With HSE06+D3, we obtain for ordered In0.5Al0.5Cl3 (space group C2) a calculated E$_{g}$ of 5.31 eV.